rhombohedral ordered PbZr₀.₅Ti₀.₅O₃ (space group R3m); AM05 (remark: doubtful: it includes the strain energy of another functional's geometry); E_f: -2.5 eV/atom
monoclinic SbBN₂ (space group Cm); DFT (LDA) (remark: doubtful: it includes the strain energy of another functional's geometry); E_f: -0.4 eV/atom
monoclinic ordered MgS₀.₂₅Se₀.₂₅Te₀.₅ (space group Pm); DFT-PBEsol (remark: doubtful: it includes the strain energy of another functional's geometry); E_f: -1.0 eV/atom
monoclinic HfSnO₄ (space group Cm); AM05 (remark: doubtful: it includes the strain energy of another functional's geometry); E_f: -2.5 eV/atom
trigonal ordered ZnS₀.₅Se₀.₅ (space group P3m1); DFT-PBEsol; E_f: -0.7 eV/atom
ZnSe (space group P63/mmc); r2SCAN+D3(BJ); E_f: -0.5 eV/atom [experiment: ZnSe (F-43m): formation enthalpy = -164.54 kJ/mol, or -0.85267 eV/atom (298 K)]
NaCl-type mercury selenide; DFT-PBE (remark: doubtful: it includes the strain energy of another functional's geometry); E_f: 0.0 eV/atom [experiment: HgSe (α, F-43m): formation enthalpy = -57 kJ/mol (298.15 K, third-law evaluation, uncertainty 20, torsion-effusion vapour pressure)]
trigonal InBP₂ (space group P3̄m1); DFT (r2SCAN); E_f: 0.3 eV/atom